Calculated properties

1. amorphous Ga-Zn oxide (Ga:Zn = 5:1), O atom (bonded to 3 Ga; 3.21 Å from the defect) at interstitial H (charge -1; as a hydroxyl; nearest metals Ga at 2.3 Å, Ga at 2.3 Å, Zn at 3.0 Å, Ga at 3.0 Å and Ga at 3.1 Å): LAK on r2SCAN geometries (remark: such values missed their lab check; a learned potential made the glass; the structure isn't a minimum in HSE06; metals trap two of the electrons) C_Q (e²qQ/h) of ¹⁷O 5.51 MHz
2. gallium zinc oxide (amorphous, 1 Ga per 5 Zn), O atom (bonded to 4 Zn at 1.87 to 2.07 Å), quenched structure 4, no defects: HSE06 on r2SCAN geometries (remark: such values missed their lab check; a learned potential made the glass) C_Q (e²qQ/h) of ¹⁷O -2.32 MHz
3. am-Ga₂O₃, O atom (neighbours Ga at 1.91 Å (which has 5 O), Ga at 1.96 Å (5 O), Ga at 1.99 Å (5 O); 2.78 Å from the defect) at interstitial H (charge -1; as H on metal; nearest metals Ga at 1.5 Å, Ga at 2.5 Å, Ga at 2.8 Å, Ga at 3.0 Å and Ga at 3.2 Å): HSE06 on r2SCAN geometries (remark: such values missed their lab check; a learned potential made the glass; usually not the lowest form at this charge; includes a lasting rearrangement of the glass) C_Q (e²qQ/h) of ¹⁷O 4.13 MHz, quadrupolar asymmetry parameter ηQ 0.61
4. indium zinc oxide (amorphous, 1 In per 5 Zn), O atom (bonded to 1 In and 3 Zn; to 4 Zn without the defect; 3.56 Å from the defect) at interstitial H (charge -1; as a hydroxyl; nearest metals Zn at 2.3 Å, Zn at 2.3 Å, Zn at 2.5 Å, Zn at 2.5 Å and In at 2.6 Å): r²SCAN (remark: such values missed their lab check; a learned potential made the glass; it may ionize in a larger cell; metals trap two of the electrons, and in HSE06 such forms are almost never as stable as charge +1) C_Q (e²qQ/h) of ¹⁷O 3.17 MHz, quadrupolar asymmetry parameter ηQ 0.29
5. indium gallium oxide (amorphous, 1 In per 5 Ga), O atom (neighbours Ga at 1.86 Å (which has 4 O), Ga at 1.91 Å (5 O), In at 2.14 Å (6 O); 3.73 Å from the defect) at an O vacancy (charge +2; the missing O was bonded to 1 In and 2 Ga; nearest metals Ga at 2.5 Å, In at 2.7 Å, In at 3.4 Å, Ga at 3.6 Å and Ga at 3.7 Å): HSE06 on r2SCAN geometries (remark: such values missed their lab check; a learned potential made the glass; includes a lasting rearrangement of the glass) C_Q (e²qQ/h) of ¹⁷O 4.80 MHz, quadrupolar asymmetry parameter ηQ 0.23
6. indium gallium oxide (amorphous, 2 In per 1 Ga), O atom (bonded to 2 In and 1 Ga; 3.16 Å from the defect) at an O vacancy with one H 4.4 Å away (charge +1; as H on metal; the missing O was bonded to 1 In and 2 Ga; the metals nearest to the vacant site are Ga at 2.1 Å, Ga at 2.5 Å, In at 2.7 Å, In at 3.1 Å and Ga at 3.2 Å): HSE06 on r2SCAN geometries (remark: such values missed their lab check; a learned potential made the glass) C_Q (e²qQ/h) of ¹⁷O 5.07 MHz
7. indium zinc oxide (amorphous, 1 In per 2 Zn), O atom (bonded to 2 In and 2 Zn; 3.95 Å from the defect) at an O vacancy holding two H (charge 0; as two H on metals; the missing O was bonded to 2 In and 2 Zn; nearest metals In at 2.1 Å, Zn at 2.2 Å, Zn at 2.4 Å, In at 2.8 Å and Zn at 3.0 Å): HSE06 on r2SCAN geometries (remark: such values missed their lab check; a learned potential made the glass; includes a lasting rearrangement of the glass) C_Q (e²qQ/h) of ¹⁷O 1.53 MHz
8. am-InGaZnO₄, O atom (bonded to 1 In, 1 Ga and 1 Zn; 2.69 Å from the defect) at interstitial H (charge -1; as H on metal; nearest metals In at 1.8 Å, In at 2.2 Å, Zn at 2.4 Å, Ga at 3.1 Å and Ga at 3.3 Å): HSE06 on r2SCAN geometries (remark: such values missed their lab check; a learned potential made the glass; usually not the lowest form at this charge; includes a lasting rearrangement of the glass) C_Q (e²qQ/h) of ¹⁷O 6.05 MHz
9. amorphous In-Ga-Zn-O (In:Ga:Zn = 1:4:1), O atom (bonded to 2 In and 2 Ga; 2.76 Å from the defect) at an O vacancy holding one H (charge +1; as H on metal; the missing O was bonded to 1 In and 3 Ga; nearest metals Ga at 1.9 Å, Ga at 2.1 Å, Ga at 2.5 Å, In at 2.5 Å and Ga at 3.2 Å): HSE06 on r2SCAN geometries (remark: such values missed their lab check; a learned potential made the glass) C_Q (e²qQ/h) of ¹⁷O 3.67 MHz
10. amorphous In-Ga-Zn-O (In:Ga:Zn = 10:1:1), O atom (bonded to 2 In and 1 Zn; 3.08 Å from the defect) at an O vacancy holding one H (charge +1; as H on metal; the missing O was bonded to 3 In and 1 Ga; nearest metals Ga at 1.8 Å, In at 2.2 Å, In at 2.5 Å, In at 2.8 Å and In at 3.6 Å): LAK on r2SCAN geometries (remark: such values missed their lab check; a learned potential made the glass; the structure isn't a minimum in HSE06) C_Q (e²qQ/h) of ¹⁷O 3.20 MHz
11. indium zinc oxide (amorphous, 2 In per 1 Zn), O atom (bonded to 3 In and 1 Zn; 2.71 Å from the defect) at an O vacancy (charge +2; the missing O was bonded to 2 In and 2 Zn; nearest metals Zn at 2.1 Å, In at 2.4 Å, Zn at 2.5 Å, In at 2.7 Å and In at 3.2 Å): r²SCAN (remark: such values missed their lab check; a learned potential made the glass; the sign means little, as η is near 1) C_Q (e²qQ/h) of ¹⁷O 2.67 MHz, quadrupolar asymmetry parameter ηQ 0.94
12. amorphous In-Ga-Zn oxide (In:Ga:Zn = 1:2:1), O atom (bonded to 1 Ga and 3 Zn at 1.89 to 2.12 Å), defect-free, quenched sample 5: r²SCAN (remark: such values missed their lab check; a learned potential made the glass) C_Q (e²qQ/h) of ¹⁷O -3.24 MHz, quadrupolar asymmetry parameter ηQ 0.56